formula; space group; case; method; remark; result; experiment
Sr8GaHf7N16; C2/m, #12; spin-unpolarized; r2SCANh; -; computed band gap 0.00 eV; -
Cu3As (tricopper arsenide); P63/mmc, #194; -; DFT (r2SCAN); -; "density 8.60 g/cm³; energy above competing phases 59 meV/atom; cohesive energy 3.58 eV/atom; states at Fermi level 0.24 per eV per atom"; Cu3As (domeykite (α), cubic, I-43d): density 7.7 g/cm³
Hg16Cd15PtO16Se16; P1, #1; -; DFT (r2SCAN); -; bulk modulus 56 GPa; -
Ba4BiFeO8; Cmmm, #65; -; DFT (r2SCAN); -; volume 16.4 Å³/atom; -
La4AsTe3; Cmmm, #65; -; r2SCAN+rVV10, for its lowest face; -; "surface energy 0.65 J/m²; work function 2.80 eV"; -
ScIr2In; P4/mmm; -; DFT (r2SCAN); -; energy of formation -0.73 eV/atom; -
AgCu15Zn8Si8S32; P1, #1; -; r2SCANh; -; computed band gap 2.52 eV; -
MgZr3Tc2; Fd-3m, #227; -; a learned potential, on slabs that it relaxed and DFT didn't; -; "mean surface energy of the equilibrium shape, from slabs that a learned potential relaxed and DFT didn't 2.03 J/m²; share of the equilibrium shape on its main form of face, from slabs that a learned potential relaxed and DFT didn't 29.1 %; flatness of the equilibrium shape, from slabs that a learned potential relaxed and DFT didn't 1; elongation of the equilibrium shape, from slabs that a learned potential relaxed and DFT didn't 1; sphericity of the equilibrium shape, from slabs that a learned potential relaxed and DFT didn't 0.98"; -
TaVO5; Pnma, #62; -; DFT (r2SCAN); -; computed least direct gap 2.56 eV; -
dhcp La; P63/mmc; -; DFT (r2SCAN); -; "shear modulus 13 GPa; Young's modulus 33 GPa"; shear modulus 15 GPa (298 K), Young's modulus 37.9 GPa
IrN2; P21/c; (102) surface; DFT (r2SCAN); -; surface energy 2.14 J/m2; -
Ba7CrNb4V4O24; C2, #5; -; hybrid DFT (HSE06); -; volume 13.1 Å³/atom; -
Ce2Ni2Zn; Immm, #71; -; DFT (r2SCAN); -; "density 8.24 g/cm³; energy above competing phases 72 meV/atom; cohesive energy 4.06 eV/atom; states at Fermi level 1.26 per eV per atom"; -
C11b TaNi2; -; -; r2SCAN+rVV10; -; net moment 0.00 μB/atom; -
In2SbHSe2; P21/m; no spin; r2SCAN+rVV10; -; energy of formation -0.34 eV/atom; -
cubic dicalcium stannide; -; -; DFT (r2SCAN); -; volume 35.8 Å³/atom; -
tangeite (CaCuVO4(OH)); -; -; a learned potential, on slabs that it relaxed and DFT didn't; -; "mean surface energy of the equilibrium shape, from slabs that a learned potential relaxed and DFT didn't 0.87 J/m²; share of the equilibrium shape on its main form of face, from slabs that a learned potential relaxed and DFT didn't 31 %; flatness of the equilibrium shape, from slabs that a learned potential relaxed and DFT didn't 1.17; elongation of the equilibrium shape, from slabs that a learned potential relaxed and DFT didn't 1.01; sphericity of the equilibrium shape, from slabs that a learned potential relaxed and DFT didn't 0.93"; -
corundum (alumina); -; (0001) surface, atoms: as cut; r2SCAN+rVV10; -; "semilocal ionisation energy 4.04 eV; semilocal electron affinity -3.11 eV"; Al2O3 (phase not stated): electron affinity 1.92 eV
Sc5Te6; C2/m; temperature: 1200; PET-MAD, by classical dynamics; -; mean linear thermal expansion from 300 K to 1200 K in dynamics under a universal potential 17.4 10⁻⁶/K; -
HfZrO4 (HZO); P-4m2, #115; -; DFT (r2SCAN); -; "density 8.25 g/cm³; energy above competing phases 38 meV/atom; cohesive energy 7.64 eV/atom"; -
Cu16MgCd7O32; I-4, #82; -; r2SCAN+U; -; computed band gap 0.63 eV; -
CaLaPd4Si4; P4/mmm; -; DFT (r2SCAN); -; "density 6.66 g/cm³; energy above competing phases 3 meV/atom; cohesive energy 4.99 eV/atom; states at Fermi level 0.51 per eV per atom"; -
Mn2CrO4; C2/c, #15; -; hybrid DFT (HSE06); -; net moment 0.00 μB/atom; Mn2CrO4 (spinel): saturation moment per atom 0.154 μB
MgZnSnO4; P4122, #91; -; r2SCAN+rVV10; -; net moment 0.00 μB/atom; -
fcc Ir; Fm-3m; (331) surface; DFT (r2SCAN); -; work function 5.08 eV; Ir (fcc (A1), Fm-3m): work function 5.4 eV
Ba2NbF8; Pnma; -; DFT (r2SCAN); -; volume 14.6 Å³/atom; -
Sr16SbSi7O32; P1; (10-1) surface; DFT (r2SCAN); perhaps lowered by a distortion; surface energy 0.89 J/m2; -
Nb12InSn3; Pmmm, #47; (001) surface; DFT (r2SCAN); -; surface energy 2.06 J/m2; -
Y2CSe; R-3m, #166; (10-14) surface; the study of adsorption in HSE06+D4 (starting from r2SCAN's structures); -; adsorption energy of CO by HSE06+D4 -2.41 eV; -
Hf3SnO8; P2, #3; neutral vacant O site, at the O-rich extreme; DFT (r2SCAN); -; defect formation energy 4.74 eV; -
HfGeO4; I41/a; -; r2SCAN, of the electrons alone, at long wavelengths; -; "birefringence 0.058; refractive index 2.083"; -
YCo6P4; P-6m2; -; DFT (r2SCAN); -; "density 7.30 g/cm³; energy above competing phases 33 meV/atom; cohesive energy 4.87 eV/atom; states at Fermi level 0.31 per eV per atom"; -